First-principles data

When CsKHgTe in P4_222 is calculated with DFT-PBEsol, the cell volume per atom is 39 Å3/atom.